DFT results

We ran r2SCAN+rVV10 on bis(cyclopentadienyl)dihydridomolybdenum adsorbed on a full inhibitor layer of (dimethylamino)trimethylsilane (bound by SiMe3(NMe2) + H* → SiC3H9* + C2H7N; 2.8 per nm²) on amorphous SiO2 with 4.1 OH per 100 Å² of surface (1.45 nm² supercell) (remark: not checked against measurements; one patch of a glass that a learned potential made; the slab has a lower form) and found that its molecular adsorption energy (negative if bound) is -0.59 eV.